Calculated properties

formula & symmetry & system & method & remark & computed band gap [eV] & observed \\
\hline
tetragonal RbCs$_2$OCl & P4/mbm & - & HSE06 hybrid DFT & - & 1.71 & - \\
SnHgNa2SeS3 & P1 & - & DD-RSH-CAM & - & 3.10 & - \\
tetragonal K$_2$NbRuO$_6$ & P4/mmm & - & HSE06 hybrid DFT & doubtful & 0.80 & - \\
tetragonal VNbWC$_3$ & I4mm & +0.5% uniaxial deformation along [100] & r2SCAN+SOC & - & 0.00 & - \\
monoclinic TiNbMoSi$_6$ & P2 & - & HSE06 hybrid DFT & - & 0.00 & - \\
monoclinic ordered PtGeTe$_{0.5}$S$_{0.5}$ & P2$_1$ & - & HSE06 hybrid DFT & - & 0.62 & - \\
hexagonal diruthenium trisilicide & P6$_3$/mmc & - & r2SCAN meta-GGA & - & 0.00 & Ru2Si3 (low-temperature, Pbcn): band gap = 0.7 eV (thermal gap, approximate) \\
CoGe2I6 & C2/m & - & PBEsol+DMFT & - & 2.56 & - \\
face-centered cubic strontium & - & - & sX-LDA & - & 0.00 & band gap = 0 eV (fcc, a metal, no gap) \\
Sr2Ca2Ru4SiGe3 & I4mm & +0.8% biaxial strain in the (001) plane & r2SCAN+SOC & - & 0.00 & - \\
rhombohedral In$_2$Al$_5$P$_3$As$_4$ & R3m & in the In$_2$Ga$_5$P$_3$As$_4$ lattice & HSE06 hybrid DFT & - & 1.96 & - \\
monoclinic Sc$_6$Bi$_2$SbS$_3$ & C2/m & -1.6% uniaxial deformation along [010] & r2SCAN+D3(BJ)-ATM+SOC & - & 0.00 & - \\
MgZnSe2 & R-3m & - & r2SCAN+D3(BJ) & - & 0.88 & - \\
rhombohedral PdPbF$_6$ & R-3 & (0001)-plane biaxial strain: -1% & GW (G₀W₀@HSE06) & - & 5.26 & - \\
trigonal Pt$_3$S$_2$Se$_4$ & P3m1 & - & HSE06 hybrid DFT & - & 0.35 & - \\
Nb3MoS8 & R3m & - & HSE06+D3(BJ) & - & 0.00 & - \\
hexagonal LiGaSi & P6$_3$/mmc & - & mBEEF & - & 0.29 & - \\
Hf4TaW3Si4 & I-42m & -0.75% biaxial strain in the (001) plane & HISS & - & 0.00 & - \\
tetragonal K$_3$AgBr$_2$ & I4/mmm & - & DFT (PBEsol) & - & 1.69 & - \\
Sc2TiO & Cmmm & on the lattice of Sc2ZrO & r2SCAN+rVV10 & - & 0.00 & - \\
trigonal Hf$_2$ZrS$_3$Se$_3$ & P3m1 & pressure: 2 GPa & DD-PBE0 & - & 0.70 & - \\
Ba3RaPd2O6 & C2 & - & HSE06 hybrid DFT & - & 1.66 & - \\
rhombohedral CsRbHCl & R3m & (0001)-plane biaxial strain: -0.8% & HSE06 hybrid DFT & - & 4.21 & - \\
Ti2NbC2Si & P63mc & - & N12 & - & 0.00 & - \\